According to r²SCAN on HSE06 geometries, a native nitrogen interstitial paired with scandium replacing gallium in α-gallium nitride (charge +2, spin 1/2, about Cs symmetry, nucleus: Ga with 4 N at 1.89 to 2.04 Å, 2.04 Å from the atom with the most spin, mean of 2 alike) (remark: the isotropic part lacks core polarization; in a test radical the isotropic part was over 25% off the all-electron value) has a ⁶⁹Ga isotropic hyperfine coupling of 45.4 MHz and a dipolar hyperfine coupling T(⁶⁹Ga) (A∥ = A_iso + 2T) of 21.3 MHz.